Task: estimate the DFT-PBE result for the (10-10) surface of TiMoN2 (space group P-3m1) (9.7 Å film) (remark: doubtful: it includes the strain energy of another functional's geometry).
Answer: surface energy 2.08 J/m²

Q: What does HSE06@PBE give for an isolated sheet of 2H-S₂Sn (space group #164) (layer number N = 1)?
A: The E_vac − E_VBM is 7.31 eV.
When S2Sn (P-3m1) is measured, the ionisation energy is 6.44 eV (single crystal, 300 K, slight surface contamination, possible band bending, XPS).

Task: estimate the DFT-PBEsol result for As₂GaIn₄P₃ (space group #160).
Answer: cell volume per atom 25.4 Å³ per atom

Q: What does DFT-PBEsol give for ZrMoN2 (space group P-6m2)?
A: The cell parameter a is 2.980 Å, the cell length c is 5.572 Å, the density ρ is 8.337 g/cm³, the mean distance to the closest neighbouring atom is 2.179 Å and the minimum interatomic distance is 2.142 Å.